Simulation summary

Within LAK on r²SCAN geometries, a Ga atom (bonded to 4 O; 3.77 Å from the defect) at an O vacancy (charge +2; the missing O was bonded to 1 In and 3 Zn; nearest metals Zn at 2.0 Å, Zn at 2.0 Å, Zn at 2.3 Å, In at 2.4 Å and In at 3.3 Å) in a-InGaZnO (In:Ga:Zn = 1:1:2) (remark: such values missed their lab check; a learned potential made the glass; includes a lasting rearrangement of the glass) is found to have a quadrupole coupling C_Q of ⁷¹Ga of -3.0 MHz.
Within harmonic transition-state theory on optB88-vdW//rev-vdW-DF2, the elementary step CH₃NH₂* → CH₂NH₂* + H* on the N-terminated (101̄1) surface of ε-phase TaN (remark: the same calculation in rev-vdW-DF2 missed its lab check on barriers) is found to have a log10 of the forward rate constant in s⁻¹ (200 °C) of 3.3, a log10 of the forward rate constant in s⁻¹ (300 °C) of 4.9, a log10 of the forward rate constant in s⁻¹ (400 °C) of 6.0, a log10 of the backward rate constant in s⁻¹ (300 °C, per site at unit coverages) of -0.9 and a log10 of the reaction probability per collision from the gas (300 °C) of 0.0.
ThCr2Si2-type Ir₂YSi₂ (r2SCAN structure) was studied in r²SCAN+SOC + Boltzmann transport with a constant mean free path (remark: the same calculation in r2SCAN missed its lab check), where its apparent carrier density from the size of the mean Hall coefficient at 295 K equals 1.74 ×10²² cm⁻³ and its Hall mobility at 295 K per nm of mean free path equals 2.08 cm²/(V s).
An O atom (bonded to 2 Ga and 1 Zn; 3.66 Å from the defect) at interstitial H (charge +1; as a hydroxyl; nearest metals Zn at 2.5 Å, Zn at 2.5 Å, In at 2.7 Å, Ga at 3.0 Å and Ga at 3.0 Å) in InGaZnO₄ (amorphous, quench rate = 270 K/ps) was studied in r2SCAN (remark: such values missed their lab check; a learned potential made the glass), where its quadrupole coupling C_Q of ¹⁷O equals 5.12 MHz and its field-gradient asymmetry η equals 0.78.